crystal	system	method	remark	E_th (thermochemical, 0 K) [eV]
gas-phase dissociative electron attachment e⁻ + ZnEt(OMe) → ZnEt⁻ + OCH3	-	B2GP-PLYP-D3(BJ)//ωB97X-D3(BJ)	not checked against measurements	2.94
gas-phase reaction e + C2H5 → CH3CH + H⁺ + 2e	parent molecule: ethyl radical	ωB97M-V//ωB97X-D3(BJ)	not checked against measurements; a ground state's spin is unsure	18.04
gas-phase dissociative ionization e⁻ + SiMe3(CH2tBu) → SiMe3 + CH2tBu⁺ (rearranged) + 2 e⁻	-	ωB97M-V//ωB97X-D3(BJ)	not checked against measurements	10.23
gas-phase dissociative ionization e⁻ + TiCl4(NCMe) → TiCl3(NCMe)⁺ + Cl + 2 e⁻	NCMe: acetonitrile	PBE0-D3(BJ)//ωB97X-D3(BJ)	not checked against measurements	10.15
the gas-phase dissociative electron attachment e⁻ + AsO(OH) → As(OH)⁻ + O	-	r2SCAN-D4//ωB97X-D3(BJ)	not checked against measurements	4.85
gas-phase ion-pair formation e⁻ + Htfac → CH3C(O)CHCCF3⁺ (as loosely held pieces) + OH⁻ + e⁻	parent molecule: trifluoroacetylacetone (enol)	ωB97M-V//ωB97X-D3(BJ)	not checked against measurements	10.98
gas-phase dissociative ionization e⁻ + Hf(OEt)3 → Hf(OEt)2 + OEt⁺ (rearranged) + 2 e⁻	-	PBE0-D3(BJ)//ωB97X-D3(BJ)	not checked against measurements	11.22
reaction CFCl2Br(g) + e⁻ → CFCl2⁺(g) + Br(g) + 2e⁻	-	CCSD(T)//ωB97X-D3(BJ)	-	10.72
FeO + O⁻ channel of DEA to gaseous FeO2	-	CCSD(T)//ωB97X-D3(BJ)	not checked against measurements; some of this molecule's thresholds have a large triples correction; a ground state's spin is unsure	2.96
gas-phase dissociative electron attachment e⁻ + AuCl(CNMe) → AuCl + CNMe⁻ (as loosely held pieces)	CNMe: methyl isocyanide	CCSD(T)//ωB97X-D3(BJ)	not checked against measurements	2.98
gas-phase dissociative electron attachment e⁻ + MoO2Et → Mo(O)Et⁻ + O	-	r2SCAN-D4//ωB97X-D3(BJ)	not checked against measurements; a ground state's spin is unsure	6.21
the gas-phase dissociative electron attachment e⁻ + HfFCl3 → HfFCl2 + Cl⁻	-	r2SCAN-D4//ωB97X-D3(BJ)	not checked against measurements	1.69